DFT results

Task: estimate the RPBE result for a freestanding sheet of Sn₂ZrPtS₈ (tin zirconium platinum sulfide).
Answer: conduction band minimum below the vacuum level 5.22 eV

Q: What does r2SCAN+D3(BJ) give for a sheet of GaTe (R3m) (3 layers) (remark: doubtful: it includes the strain energy of another functional's geometry)?
A: The cleaving energy is 0.24 J/m².

Q: What does PBE give for Na₂PdH₄ (sodium palladium hydride) (#139)?
A: The calculated band-gap energy is 2.25 eV.

Q: What does PBE give for In₃GaPAs₃ (#25)?
A: The calculated energy gap between occupied and unoccupied states is 0.021 eV.

Q: What does PET-OMAD-S (machine-learned potential) give for a S atom occupying a C lattice site (SC) in Si₂CGe (#156) (1 in every 9 substituted)?
A: The substitution energy is -0.59 eV.

Q: What does r2SCAN give for a Ge atom occupying a Ti lattice site (GeTi) in TiO₂ (titanium oxide) (#227) (1 in every 8 substituted)?
A: The substitution energy is 4.44 eV.

Q: What does PET-OMat-S (machine-learned potential) give for a neutral Te-on-Bi antisite (site 1 of 2) in Bi2InSbTe6 (Cm) (30-atom cell, from the pure elements) (remark: doubtful: it includes the strain energy of another functional's geometry)?
A: The E_f is 0.74 eV.

Task: estimate the PBEsol+D3(BJ) result for phenacite-type Ge₃N₄ (0001) (4.7 Å thick film).
Answer: conduction band minimum below the vacuum level 5.62 eV

Q: What does PBE+D3 give for ordered Bi₂S₁.₅Se₁.₅ (#12) (remark: doubtful: it includes the strain energy of another functional's geometry)?
A: The ΔEf is -0.43 eV/atom.

Task: estimate the PW91 result for MgCd₇S₄Te₂Se₂ (#6) (remark: doubtful: it includes the strain energy of another functional's geometry).
Answer: mixing energy relative to Cd₄S₂TeSe and Mg₄S₂TeSe in the Pm structure -0.473 meV per atom

Task: estimate the r2SCAN+SOC result for the (11-20) face of PbSi₇ (lead silicide) (#160) (9.9 Å thick film).
Answer: density of states within about 0.2 eV of the Fermi energy 0.245 states/eV per atom

Q: What does PBE give for neutral H at an interstitial site (Hᵢ) in zinc-blende AlP (#216) (P-rich environment, 54 atoms per supercell) (remark: doubtful: it includes the strain energy of another functional's geometry)?
A: The E_f is 1.90 eV.

Q: What does revPBE give for ordered Sc₀.₅Al₀.₅N (0 1 0) (#12) (4.5 Å thick film)?
A: The calculated minimum direct band gap is 0.461 eV.

Task: estimate the PW91 result for the (110) surface of TiCu2Al (P4mm) (10.3 Å film).
Answer: density of states within about 0.2 eV of the Fermi energy 0.768 states/eV per atom

Task: estimate the PBEsol result for TaWSe4 (P-6m2).
Answer: density of states within about 0.4 eV of the Fermi energy 0.371 states/eV per atom

Q: What does PBEsol give for Ga₃Al₃As₃Sb₂P (#157)?
A: The calculated band-gap energy is 0.89 eV.

Task: estimate the PET-OMat-S (machine-learned potential) result for the (001) surface of rock-salt TiN (Fm-3m) (8.5 Å film).
Answer: surface energy per unit area 1.10 J/m²

As measured, Pd2Si (P-62m) has a work function of 5.1 eV.
Task: estimate the PBEsol result for the (10-10) surface of Pd2Si (P-62m) (22.4 Å film).
Answer: E_vac − EF 4.83 eV

Task: estimate the LDA result for 1T-TiSSe.
Answer: density of states at the Fermi energy 0.254 states/eV per atom and average Fermi velocity 3.628 10⁵ m/s

Q: What does MACE-MPA-0 (machine-learned potential) give for a neutral vacancy on the Ru sublattice (VRu) (site 2 of 2) in intermetallic Ru₃CoNi₂Al₆ (#164) (supercell size: 36 atoms, reference: pure elements)?
A: The E_f is 1.17 eV.

Task: estimate the rev-vdW-DF2 result for a neutral Se antisite on the W site (SeW) in WMoSe₂Te₂ (#187) (supercell size: 24 atoms, reference: pure elements).
Answer: E_f 3.78 eV

Task: estimate the r2SCAN+rVV10 result for a Te atom occupying a Cl lattice site (TeCl) (next to 1 Ag and 3 Li) in LiAgCl₂ (lithium silver chloride) (#160) (1 in every 14 substituted).
Answer: total spin magnetic moment of the cell 1 Bohr magnetons and max. atomic spin moment ms 0.380 Bohr magnetons

Q: What does EAM (force field) give for intermetallic AgCu (#166)?
A: The modulus of rigidity (Hill average) is 34.32 GPa, the modulus of elasticity (Hill average) is 93.61 GPa, the c11 is 175.0 GPa, the c12 is 88.96 GPa, the c13 is 80.75 GPa and the c33 is 179.3 GPa.

Task: estimate the r2SCAN result for a neutral Sn-on-Si antisite in Sn3SiGe4 (Cm) (32-atom cell).
Answer: mean outward relaxation of the nearest neighbours around the defect 0.158 Å and displacement d_max of the most displaced host atom 0.214 Å